Calculated properties

r2SCAN+rVV10 predicts that the removal of one surface atom as InCl3(g) on InP(110) + 10.9 Cl/nm² (adsorbed on the bare surface) (cell area 1.47 nm²) (remark: not checked against measurements; a rebuilt layer, which a real surface needn't reach; an upper bound) has a removal energy of the most easily removed site found, with surface species providing any ligands of 2.27 eV.
r2SCAN+rVV10 gives the reaction C4H12NSi* + H2O → C4H13NSi + OH* at a full inhibitor layer of bis(dimethylamino)dimethylsilane (bound by SiMe2(NMe2)2 → SiC4H12N* + C2H6N*; 1.3 per nm²) on bare W(110) slab (supercell area of 1.48 nm²) (remark: this method missed its lab check on layers' densities and losses) a reaction energy to the fully separated products, referenced to the separated reactants of 1.22 eV and an overall reaction energy, separated reactants to separated products (annealed surface) of 1.06 eV.
RPBE on r2SCAN+rVV10 geometries gives one Sb adatom on free-standing monolayer 1T-PtSe₂ with one Pt vacancy (remark: not checked against measurements; a trap on the path costs more to leave; from below, a trap on the path costs more to leave; the highest hop lies on one face, not in the crossing) a ΔE‡ for downward passage through the sheet, relative to the landing site on the upper face of 0.63 eV and a through-sheet diffusion barrier from below, starting at the landing site of 2.06 eV.
HSE06 on r2SCAN+rVV10 geometries predicts that a freestanding (101)-oriented tetragonal Hf₀.₅Zr₀.₅O₂ (P42/nmc) thin film with a thickness of 3 cation layers (4 H₂O adsorbed on each side of the slab per 45 Å² cell, Hf and Zr on alternating planes, indexed to a 3.6 × 3.6 × 5.2 Å bulk cell) (remark: not checked against measurements; it may have no barrier to the lower form; only metastable) has an E_rel w.r.t. monoclinic P21/c bulk and H₂O(g) at 0 K of 33.6 meV per cation.